Simulation summary

crystal & system & method & remark & result \\
\hline
dissociation of adsorbed SiCl3OCH3 into adsorbed CH3O and SiCl3 on the Si-terminated TaSi2(10-12) surface & - & optB88-vdW//rev-vdW-DF2 & not checked against measurements & surface reaction energy ΔE, each adsorbate in its own cell -0.69 eV \\
Ge(100)-(2×1), with one H on each dimer atom & reaction Ge-H* + PH3 → Ge-PH2* + H2, 1.28 nm² cell & HSE06-D3(BJ)//r²SCAN+rVV10 & not checked against measurements & E(adsorbed products) − E(separated reactants) -0.44 eV; ΔE_rxn (separated reactants → separated products) -0.39 eV; product desorption energy 0.04 eV \\
bare copper(111) & reaction Co(CO)3(NO) → Co(CO)3* + NO*, lateral cell area: 0.88 nm² & rev-vdW-DF2//r²SCAN+rVV10 & not checked against measurements; a structure isn't fully relaxed & E(adsorbed products) − E(separated reactants) -0.78 eV \\
dissociation of adsorbed CH3CH2CH3 into adsorbed CH3CHCH3 and H on the Ni/Si-terminated NiSi(111) surface & - & r²SCAN+rVV10//rev-vdW-DF2 & not checked against measurements & surface reaction energy ΔE, each adsorbate in its own cell -1.09 eV \\
methylated amorphous SiO2 with 2.8 Si-CH3/nm² and 1.4 OH/nm² (model of SiOCH) & reaction O-H* + Si2H6 → O-SiH3* + SiH4, lateral cell area: 1.45 nm² & optB88-vdW//r²SCAN+rVV10 & not checked against measurements; one patch of a glass that a learned potential made; the slab may have a lower form & E(adsorbed products) − E(separated reactants) -1.36 eV; ΔE_rxn (separated reactants → separated products) -1.20 eV; product desorption energy 0.16 eV \\
the reaction CHNH* → CNH* + H* on Si-terminated tetragonal MoSi2(112) & - & RPBE//rev-vdW-DF2 & not checked against measurements & surface reaction energy ΔE, each adsorbate in its own cell -0.02 eV \\
the reaction CH3CH2CHCH2* → CH3CHCHCH2* + H* on Ir(111) & - & optB88-vdW//rev-vdW-DF2 & not checked against measurements & surface reaction energy ΔE, each adsorbate in its own cell -0.42 eV \\
reaction Ru(PhEt)* + O* → Ru(cyclo[C(CH2CH2)CHCHCHCHCH])* + OH* on Ru(10-15) & PhEt: ethylbenzene & rev-vdW-DF2 & this method puts whole depositions too far uphill & surface reaction energy ΔE, each adsorbate in its own cell 0.05 eV \\
surface decomposition of SiHN(CH3)2* to SiN(CH3)2* + H* on the Si termination of tetragonal-phase WSi2(112) & - & rev-vdW-DF2 & not checked against measurements; the surface itself rearranges & surface reaction energy ΔE, each adsorbate in its own cell -0.02 eV \\
bare cobalt(0001) & reaction H2 → H* + H*, lateral cell area: 0.84 nm² & r²SCAN+rVV10 & not checked against measurements & E(adsorbed products) − E(separated reactants) -1.28 eV \\
the reaction hfac* + O* → CF3C(O)CC(CF3)O* + OH* on Rh(211) & hfac: hexafluoroacetylacetonate & RPBE//rev-vdW-DF2 & not checked against measurements & surface reaction energy ΔE, each adsorbate in its own cell 0.42 eV \\
reaction SiH4* → SiH3* + H* on Ni-terminated δ-Ni2Si(100) (axes b < a < c) precovered with 1.9 (EtCp) per nm² & simulation cell of 1.57 nm² in the surface plane & RPBE//rev-vdW-DF2 & not checked against measurements; it may split as it lands & surface reaction energy ΔE, each adsorbate in its own cell 0.41 eV \\
TiN (100), bare & reaction SiH3(NSi2H6) → SiH3* + NSi2H6*, lateral cell area: 1.16 nm² & RPBE//r²SCAN+rVV10 & not checked against measurements; the product isn't quite the equation's & E(adsorbed products) − E(separated reactants) 0.19 eV \\
bare W(110) & reaction RuCp2 → Ru(C5H5)* + C5H5* (RuCp2 = bis(cyclopentadienyl)ruthenium), 1.13 nm² cell & r²SCAN+rVV10 & not checked against measurements & E(adsorbed products) − E(separated reactants) -4.98 eV \\
otherwise clean Si(001)-2×1 & reaction AsH* → As* + H* (decomposition of an adsorbed fragment; the group's H moves to a surface Si atom that is three or more bonds from its site) bridging neighbouring atoms of two dimers in one row (Si and Si), 2.36 nm² cell & HSE06-D3(BJ)//r²SCAN+rVV10 & not checked against measurements; the path was followed in a higher electronic state; the reference surface relaxed to a lower form & reaction energy -0.74 eV \\
bare molybdenum(110) & reaction Ru(dmpd)2 → C14H21Ru* + H* (by C-H scission; Ru(dmpd)2 = bis(2,4-dimethylpentadienyl)ruthenium), lateral cell area: 1.12 nm² & RPBE//r²SCAN+rVV10 & not checked against measurements & reaction energy with the products still adsorbed and the surface annealed, referenced to the separated reactants -2.09 eV \\